DFT results

formula; space group; theory; result
divanadium carbide; P-3m1; DFT (r2SCAN); "spectral reflectance R(λ) at 450 nm 54 %; spectral reflectance R(λ) at 550 nm 58 %; spectral reflectance R(λ) at 633 nm 55 %; spectral reflectance R(λ) at 650 nm 54 %"
W2RhB2; Immm; DFT (r2SCAN); "Vzz(W) -3.04 ×10²¹ V/m²; electric field gradient asymmetry η at the tungsten nucleus 0.33; Vzz(Rh) 1.61 ×10²¹ V/m²; electric field gradient asymmetry η at the rhodium nucleus 0.55; Vzz(B) -0.45 ×10²¹ V/m²; electric field gradient asymmetry η at the boron nucleus 0.38"